Simulation summary

Formula, Symmetry, Method, Computed band gap [eV]
SrCu2(SeO3)2Cl2, "P21, #4", r2SCAN+U, 2.04